Calculations on monoclinic ordered TaSe₁.₂₅S₀.₇₅ [Cm, #8] with r2SCAN+D3(BJ) yield a mean interatomic distance between selenium and its 3 nearest neighbouring atoms of 2.591 Å and a mean interatomic distance between sulfur and its 3 nearest neighbouring atoms of 2.464 Å.